Calculated properties

PBEsol gives a (100) film of Ga2Pt2Ba (thickness of about 9 Å, with substitution of the outermost Ga by In) a mean nearest-neighbour (NN) spacing of 2.644 Å, a geometric thickness (center to center of the outermost atoms) of 7.584 Å and a nearest-neighbor distance between a substituted site and the rest of the film of 2.667 Å.
EAM (force field) gives Al5CuNi2Ti2 (P4/mbm) a bulk modulus B of 82 GPa.
MVS gives Pb(Ag) in AgC4N3 (Ima2) (1 out of 4) a total spin magnetic moment of the cell of 0.999 μB and a largest on-site spin moment of 0.313 μB.
HSE06 gives FrY2F7 (Cmmm) a computed widest DOS gap near the Fermi level E_F of 8.470 eV and a computed energy gap between occupied and unoccupied states of 8.470 eV.
MACE-MPA-0 (machine-learned potential) gives ThNa2As2 (P-3m1) a Hill shear modulus of 24.98 GPa, an E_Hill of 63.70 GPa, a C11 of 87.32 GPa, a C12 of 36.16 GPa, a C13 of 31.42 GPa and a C33 of 60.32 GPa.
PBEsol predicts that Ga(B) in Mn2LaBSi2 (P4/mmm) (1 out of 4) has a substitutional energy of 2.17 eV.
PBEsol gives Ni2Hf2SiGe3 (Pm) an atomic volume of 15.2 Å^3/atom.
HSE12+SOC predicts that HgB2C8N8 (P-3m1) (remark: doubtful) has a harmonic average of the effective mass of holes over crystal directions of 3.022 m_e.
HISS predicts that Ag2S3 (Fdd2) has a computed direct gap E_g,dir of 2.480 eV.
optB88-vdW predicts that Pb3CdS4 (Imm2) has a computed energy gap of 1.04 eV.
HISS gives a (001) film of PaCl4 (thickness t ≈ 8 Å) a magnetic moment of 0.20 μ_B/atom.
r²SCAN gives Ag(K)^{0} in VAgK2Cl6 (P-3m1) (supercell of 30 atoms) a mean outward relaxation of the nearest neighbours around the defect of -0.106 Å and a greatest distance moved by any host atom of 0.793 Å.
LDA gives P substituting for Se (site 5 of 5) in Zr4SnSe5Te5 (P3m1) (1 in 20) a DOS within ~0.4 eV of E_F of 0.282 states/eV per atom.
PBEsol predicts that BaSeAsPO8 (Cm) has an atomic volume of 14.5 Å^3/atom.
PBEsol predicts that v(O)^{0} (5-fold site) in MnMg6O8 (Fm-3m) (30-atom cell, chemical potentials of the pure elements) has an E_f of 5.34 eV.
r2SCAN+D3(BJ) gives Si4C3Ge (Pmn21) a computed energy gap of 0.00 eV.
MACE-MPA-0 (machine-learned potential) predicts that v(In)^{0} (site 1 of 3) in AlIn3As2Sb2 (P1) (32-atom cell, chemical potentials of the pure elements) has an E_f of 1.34 eV.
LDA gives a Mn3Cr2V(110) slab (P4/mmm) (d_slab = 9.9 Å) a DOS within ~0.2 eV of E_F of 1.153 states/eV per atom.
r²SCAN gives NiFeGe4 (Cmmm) a cell length a of 8.027 Å, a length of lattice vector b of 8.046 Å, a unit-cell parameter c of 3.142 Å, a density ρ of 6.628 g/cm^3, a mean nearest-neighbour (NN) spacing of 2.295 Å and a mean interatomic distance between nickel and its 6 nearest neighbouring atoms of 2.324 Å.
HSE06 gives Mo(P) in CuPN2 (I-42d) (dopant: Mo, 10%) a computed widest DOS gap near the Fermi level E_F of 1.884 eV, a computed energy gap between occupied and unoccupied states of 1.884 eV and a total spin magnetic moment of the cell of 1 μB.
HSE06 gives the (110) surface of Sc3HfCu2 (P4/mmm) (6.8 Å film) a computed energy gap of 0.00 eV.
MS1 predicts that a SnSe3(100) slab (P21/m) (d_slab = 11.2 Å) has an electron affinity of 4.44 eV.
WC gives a Sn2Zn2La3(100) slab (Immm) (d_slab = 8.9 Å) a WF of 2.72 eV.
r2SCAN+rVV10 predicts that an AlPd2Sr(10-10) slab (R-3m) (d_slab = 10.0 Å) (remark: doubtful) has a DOS within ~0.2 eV of E_F of 0.472 states/eV per atom.
vdW-DF-cx gives a sheet of 12H polytype of CdI2 (P-3m1) (1L) an ionisation energy of 6.42 eV.
PBEsol gives the (100) surface of AgCuZn2 (I-4m2) (5.6 Å film) (remark: doubtful) a WF of 4.44 eV.
r²SCAN predicts that Au substituting for Ag (site 3 of 3) in AgAl (P3m1) (8.33% Au) has a cell length a of 2.933 Å, a unit-cell parameter c of 13.31 Å, a mean dopant–neighbour distance over the 12 closest atoms of 2.883 Å and a per-atom volume change ΔV/V_0 of 0.014 %.
PBEsol gives a Ru2CaO6(11-20) slab (P-31m) (d_slab = 5.2 Å) an electron affinity of 4.42 eV.
r2SCAN+rVV10 gives W substituting for Sn (next to 6 Te) in ZrSnS2Te2 (P3m1) (1 in 8) a cell length a of 3.830 Å, a unit-cell parameter c of 25.62 Å, a mean dopant–neighbour distance over the 6 closest atoms of 2.719 Å and a per-atom volume change ΔV/V_0 of -0.642 %.
PBEsol gives a TlF(010) slab (Pmmn) (d_slab = 13.3 Å) an ionisation energy of 5.37 eV.
r²SCAN predicts that Bi(Tl)^{0} (site 1 of 2) in BiTl2LaSe4 (P2/m) (supercell of 32 atoms) has a mean outward relaxation of the nearest neighbours around the defect of -0.205 Å and a greatest distance moved by any host atom of 0.230 Å.
r²SCAN gives SnC (P3m1) a cell length a of 3.569 Å and a unit-cell parameter c of 14.59 Å.